Calculated properties

Compound	Symmetry	Case	Method	Remark	Result
gaseous ScO(OH)	-	name: hydroxooxoscandium	binary-encounter-Bethe (BEB) theory on Hartree-Fock orbitals with an ωB97M-V threshold	not checked against measurements; Hartree-Fock's electronic state may differ from DFT's	peak electron-impact total ionization cross section (TICS) 7.76 Å²; energy of the electron-impact ionisation cross-section maximum 84 eV
CSi	P6_3mc, No. 186	vacant Si site at the Si-core 90° Shockley partial on the (0001) plane, 4H polytype, Burgers vector 1/3⟨1-100⟩, line along ⟨11-20⟩, glide plane (0001), core structure: glide set, with the single-period reconstruction, one defect per 12.3 Å of line	HSE06 on r²SCAN geometries	not checked against measurements; a neighbour fills the vacancy at the core or in the bulk	lowest-formation-energy charge state in the dislocation core, EF at midgap 1 e; most stable charge state in the bulk with the Fermi level at mid-gap 1 e; charge transition level ε(+2/+1) at the dislocation core, relative to the bulk VBM 1.13 eV; charge transition level ε(+1/0) at the dislocation core, relative to the bulk VBM 1.62 eV; charge transition level ε(0/-1) at the dislocation core, relative to the bulk VBM 2.25 eV; +2/+1 charge-state transition energy in the bulk crystal, away from the dislocation, referenced to the bulk valence band edge 1.31 eV
CHF3/hydroxylated m-HfO2(-111), OH density 2.3 nm⁻² terminal and 2.3 nm⁻² bridging	-	coverage 0.76 per nm², intact	HSE06-D3//r²SCAN+rVV10	not checked against measurements	adsorption energy, negative when adsorption is favourable -0.56 eV
Ga2O3 with an amorphous structure	-	Ga atom (neighbours O at 1.84, 1.84, 1.87 and 1.89 Å; nearest metal Ga at 3.11 Å; 2.43 Å from the defect) at interstitial H (charge 0; as unbonded H; nearest metals Ga at 2.4 Å, Ga at 2.4 Å, Ga at 2.5 Å, Ga at 2.7 Å and Ga at 3.0 Å)	HSE06 on r²SCAN geometries	a learned potential made the glass; this method's Ga and In couplings were 30 to 70% too small in two measured radicals; the isotropic part lacks core polarization; this form is never the stable one in HSE06	⁶⁹Ga isotropic HFC constant -51.1 MHz; smallest-magnitude principal value of the ⁶⁹Ga hyperfine tensor -48.0 MHz; principal ⁶⁹Ga HFCC (middle in magnitude) -52.3 MHz; ⁶⁹Ga hyperfine principal value (largest in magnitude) -52.9 MHz
gaseous Ti(SiMe3)Cl3	-	name: trichloro(trimethylsilyl)titanium	B2GP-PLYP-D3(BJ)//ωB97X-D3(BJ)	not checked against measurements	ionisation energy (vertical) 8.66 eV; IE_ad (rearranged cation structure) 7.01 eV; EA (vertical) 1.54 eV; adiabatic electron affinity Eea 2.14 eV; first VDE of the corresponding monoanion 2.55 eV
gaseous SnH2(thf)	-	name: dihydrido(tetrahydrofuran)tin	ωB97X-D3(BJ)	-	distance from the Sn centre to the nearest ligand H atom 1.769 angstrom; maximum centre-to-ligand Sn–H distance 1.779 angstrom; r(Sn-O) 2.335 angstrom; ∠H–Sn–H 92 °; min ∠H-Sn-O 84 °; maximum bond angle θ(H-Sn-O) 85 °
In2O3(001) (bixbyite, Ia-3) with an amorphous Al2O3 overlayer	-	mean line of the regular O atoms inside the bixbyite In2O3 in a stack	PBEsol on HSE06 geometries	one small model of the interface	σ(ΔEB) over atoms for O 1s (initial state) 0.05 eV
anatase polymorph of TiO2 with 1 O-site vacancy and substitution of 1 Ti by Zn per 8 formula units	-	lowest arrangement found, stress-free, space group Cm, the ideal anatase cell's axes a ≤ b, single domain at 0 K and fixed strain	LDA	the same calculation in r2SCAN+rVV10 missed its lab check; the cell is polar, so this may be a frozen ferroelectric's response	min. principal dielectric constant (static) 22.5; intermediate principal static relative permittivity 33.3; ε_static (largest eigenvalue) 63.3
amorphous In-Ga-Zn-O (In:Ga:Zn = 3:1:1)	-	O atom (of a hydroxyl; neighbours In at 2.20 Å (which has 5 O), In at 2.21 Å (6 O), In at 2.38 Å (6 O); H at 1.009 Å; 1.01 Å from the defect) at interstitial H (charge +1; as a hydroxyl; nearest metals In at 2.6 Å, In at 2.6 Å, In at 2.8 Å, In at 2.9 Å and In at 3.1 Å)	LAK ΔSCF on r²SCAN geometries	a learned potential made the glass; without the cell's charged background, about 0.2 eV higher per unit of positive charge	O 1s core-level binding energy shift relative to the O average in the defect-free film 1.66 eV
Ta	Im-3m, No. 229	in shear on (110) along [1-11], other stresses relaxed	r²SCAN	-	stored elastic energy under 1.4% shear deformation 0.6 meV atom⁻¹; stored elastic energy under 3.5% shear deformation 3.9 meV atom⁻¹; stored elastic energy under 7% shear deformation 16.0 meV atom⁻¹; stored elastic energy under 10.5% shear deformation 34.3 meV atom⁻¹; stored elastic energy under 11.4% shear deformation 39.4 meV atom⁻¹
third intermediate in the aqueous cleavage of the Si-N bond of Si(NH2)2F-NH2 (a cluster model of silicon nitride) by HF with H3O⁺	-	3 further explicit waters, etchant at 1 mol/L, its parts already together, associative path; at this point: adduct	B3LYP-D4/C-PCM	-	Si–N_LG distance (LG: leaving group) 1.942 angstrom; new-bond length d(Si–O) 1.849 angstrom; entering group–reaction centre–leaving group bond angle 91 °
amorphous In-Ga-Zn-O (In:Ga:Zn = 10:1:1)	-	O atom (bonded to 3 In and 1 Zn; 2.50 Å from the defect) at interstitial H (charge +1; as a hydroxyl; nearest metals In at 2.5 Å, In at 2.6 Å, In at 2.6 Å, In at 2.9 Å and In at 3.1 Å)	HSE06 on r²SCAN geometries	such values missed their lab check; a learned potential made the glass	¹⁷O quadrupolar coupling constant C_Q 3.35 MHz
Co at the Σ3 (111)[1-10] symmetric tilt grain boundary of bcc W	-	substituting on the most open W site, one solute atom per 0.70 nm²	r²SCAN	this method missed its lab check	energy change on moving the solute from a substitutional site in bulk W to the segregation site 0.08 eV
the gas-phase ion-pair formation e⁻ + AlH2(OH2) → AlH2⁻ + H2O⁺ + e⁻	-	-	PBE0-D3(BJ)//ωB97X-D3(BJ)	not checked against measurements	0 K thermochemical limit for the reaction 12.04 eV
zinc-blende GeSi	F-43m, No. 216	substitutional tantalum impurity at the silicon site	DD-RSH-CAM	spin-orbit coupling matters here, and is left out; less sure for a partly filled d or f shell	E(+1/0) - E_VBM 0.35 eV; E_CBM - E(+1/0) 0.65 eV; E(0/-1) - E_VBM 0.70 eV; E_CBM - E(0/-1) 0.31 eV
an adatom of Fe on free-standing monolayer 2H-WS2	-	-	rev-vdW-DF2	-	q at EF = E_VBM + Eg/2 0.00 e
a-InGaZnO4 at a low density of 5.24 g/cm³	-	Zn atom (bonded to 4 O; 2.77 Å from the defect) at interstitial H (charge -1; as a hydroxyl; nearest metals In at 2.5 Å, In at 2.7 Å, Zn at 2.8 Å, In at 2.8 Å and In at 3.1 Å)	LAK on r²SCAN geometries	such values missed their lab check; a learned potential made the glass; metals trap two of the electrons, and in HSE06 such forms are almost never as stable as charge +1; includes a lasting rearrangement of the glass; the sign means little, as η is near 1	zinc-67 quadrupolar coupling C_Q -25.7 MHz
Si-Cl bond cleavage in SiH(SiH3)2-Cl (cluster model of halogen-etched Si) by aqueous HF2⁻	-	3 further explicit waters, etchant at 1 mol/L, associative path	ωB97M-V/SMD//B3LYP-D4	this method missed its lab check	electronic energy of the pre-reaction complex with respect to the separated reactants -41.0 kJ/mol; electronic energy of the intermediate (IM, adduct) relative to the separated-reactant asymptote -70.5 kJ/mol; electronic energy of the post-reactive complex measured from the reactants at infinite separation -88.6 kJ/mol
Nb/N co-substituted polar orthorhombic Hf0.5Zr0.5O2, Nb at 6.25% of the cation sublattice and N at 3.12% of the anion sublattice	-	stress-free, one quasi-random Hf15Zr15Nb2O62N2 cell, single domain, axis 1 the long one and 3 along the polarization as counted from fluorite	LDA	not checked against measurements	elastic modulus C44 90 GPa; elastic modulus C55 96 GPa; elastic modulus C66 135 GPa
Q³ α-cristobalite SiO2(101) surface (4.9 SiOH nm⁻²)	-	band of the O-H stretch of OH bonded to Si (the lower in wavenumber of 2 such; one mode per cell) at the reacting site after the step Hf-O-H* + HfCl4 → Hf-O-HfCl3* + HCl (earlier: HfCl4 binds at O-H and loses Cl as HCl, then H2O replaces the grafted group's Cl with OH, releasing HCl (three times)), 1.6 nm² cell	rev-vdW-DF2	not checked against measurements; the product may have lower forms	IR intensity per cell from the dynamic dipole normal to the surface 8.9 km/mol
LiTaO3	R3c	LiNbO3-type structure, in compression along [2-1-10], other stresses relaxed	HSE06 on r²SCAN geometries	on a coarse k-mesh that may miss the band edges	energy gap Eg at the strain of maximum r2SCAN stress 4.84 eV
fcc Rh(111) roughened by 0.75 monolayer of its own atoms on random lattice sites	-	mean of 2 samples, 100 Å² surface cell	PBEsol + Boltzmann transport	the same calculation in r2SCAN missed its lab check	non-specularity 1 − p of electron scattering (0 if specular) 0.871; surface-scattering contribution to the resistivity–thickness product per surface, thick-film limit 4.55 μΩ cm nm
amorphous gallium zinc oxide with an atomic Ga:Zn ratio of 1:5	-	O atom (bonded to 3 Zn; 2.60 Å from the defect) at interstitial H (charge -1; as H on metal; nearest metals Zn at 1.6 Å, Zn at 1.8 Å, Zn at 2.6 Å, Ga at 2.9 Å and Zn at 3.2 Å)	r²SCAN	not checked against measurements; a learned potential made the glass; usually not the lowest form at this charge; without the cell's charged background, about 0.2 eV higher per unit of positive charge; with the core hole its sign may differ	O 1s BE shift (initial state only) vs. mean O BE of the defect-free film -1.31 eV; O 1s BE shift (initial state only, same atom, defective minus pristine) -0.37 eV
wurtzite GaN with Gd on 16.7% of the cation sites	-	(0001) film at +3% biaxial strain, one quasi-random Ga40Gd8N48 cell	r²SCAN	not checked against measurements	open-circuit longitudinal sound velocity along the c axis 6.59 km/s
gas-phase reaction InH2(vinyl) → InH3 + C2H2	-	-	ωB97M-V//PBE0-D3(BJ)	not checked against measurements	enthalpy of activation at 298 K (one step) 210.0 kJ/mol; activation Gibbs energy ΔG‡ at 298 K and 1 bar for a single step 212 kJ/mol; activation Gibbs energy ΔG‡ at 500 K and 1 bar for a single step 213 kJ/mol; activation Gibbs energy ΔG‡ at 700 K and 1 bar for a single step 213 kJ/mol
amorphous Si3N4 functionalized with fluorine at 4.3 atoms/nm² and NH at 4.3 groups/nm²	-	reaction Mo(CO)6 → MoC6O6* (in which the surface's Si-N bond parts), 1.16 nm² cell	r²SCAN+rVV10	one patch of a glass that a learned potential made; the slab has a lower form	Bader atomic charge of the Si atom taking part in the reaction, at the transition state 3.17 e; Bader atomic charge of the N atom taking part in the reaction, at the transition state -1.68 e; Bader atomic charge of the C atom taking part in the reaction, at the transition state 0.86 e; Bader atomic charge of the O atom taking part in the reaction, at the transition state -1.29 e
gas-phase dissociative electron attachment e⁻ + RhCp(CO)2 → RhCp(CO)⁻ + CO	-	-	ωB97M-V//ωB97X-D3(BJ)	not checked against measurements	0 K thermochemical limit for the reaction 0.68 eV
Ge–H bond-breaking reaction of Ge(SiH3)2(OH)–H, a cluster model for SiGe, with HF2⁻(aq)	-	3 further explicit waters, etchant at 1 mol/L, an alternative to the lowest path found, associative path	ωB97M-V/C-PCM//B3LYP-D4	this method missed its lab check; rough, as a constrained structure stands in for a saddle; ωB97M-V's barriers for Ge and SiGe are far above those from measured etch rates	maximum Gibbs energy rise from the reactants or any minimum to a later transition state at 25 °C 114.8 kJ/mol
amorphous In-Ga-Zn oxide (In:Ga:Zn = 2:1:1)	-	O atom (neighbours Zn at 2.00 Å (which has 3 O), In at 2.06 Å (5 O), In at 2.11 Å (5 O); 2.92 Å from the defect) at an O vacancy (charge 0; the missing O was bonded to 3 In and 1 Zn; nearest metals Zn at 1.8 Å, In at 1.9 Å, In at 2.1 Å, In at 2.2 Å and In at 3.6 Å)	r²SCAN with a full core hole	such values missed their lab check; a learned potential made the glass; includes a lasting rearrangement of the glass	oxygen K-edge absorption threshold shift ΔE relative to the same atom in the absence of the defect -1.14 eV; centre-of-gravity shift of the O K-edge absorption spectrum with respect to the same atom in the defect-free cell 0.09 eV
W_Ga + H near the interface of amorphous Al2O3 on amorphous InGa3Zn2O8	-	0.6 Å into the amorphous InGa3Zn2O8 from interface 1	HSE	one site in one model; this method missed its lab check	isotropic W-183 hyperfine coupling constant of the atom with the largest spin density, charge state +1 -129.5 MHz
amorphous In-Ga-Zn-O (In:Ga:Zn = 1:3:6)	-	In atom (bonded to 5 O at 2.06 to 2.19 Å), defect-free, quenched sample 4	r²SCAN with semicore states	such values missed their lab check, which had only other elements; a learned potential made the glass	C_Q (e²qQ/h) of ¹¹⁵In 222 MHz
half-Heusler MgPtSb	F-43m	r2SCAN structure	r²SCAN + SOC	-	G/A (ballistic) across (001) 0.578 ×10¹⁵ S/m²; G/A (ballistic) across (110) 0.590 ×10¹⁵ S/m²; G/A (ballistic) across (111) 0.623 ×10¹⁵ S/m²